Simulation summary

Compound	System	Functional	Remark	C_Q(⁷¹Ga) [MHz]
non-crystalline Ga-Zn oxide of metal composition Ga:Zn = 5:1	Ga atom (bonded to 5 O; 3.73 Å from the defect) at an O vacancy holding one H (charge +1; as H on metal; the missing O was bonded to 3 Ga; nearest metals Ga at 1.8 Å, Ga at 1.8 Å, Ga at 2.0 Å, Zn at 2.9 Å and Ga at 3.0 Å)	LAK on r²SCAN geometries	such values missed their lab check; a learned potential made the glass	-17.5